Simulation summary

r²SCAN+rVV10 run on Be8BPO6N4 (P2_1) finished: shear modulus = 193 GPa, Young's modulus = 459 GPa
DFT-r2SCAN run on Si2C (P42/ncm) finished: shear modulus = 105 GPa, Young's modulus = 256 GPa